First-principles data

compound; symmetry; case; method; volume [Å³ per atom]
niobium monophosphide; R3m, no. 160; -; rSCAN; 16.1
ZrPdGe; P-62m, no. 189; -; AM05; 16.8
AgIn3Sb2Te2; P-4m2, no. 115; +2% biaxial strain parallel to (001); PBEsol; 34.3
ordered In0.125Ga0.875Se0.75S0.25; P3m1, no. 156; -1% uniaxial strain parallel to [11-20]; rVV10; 25.3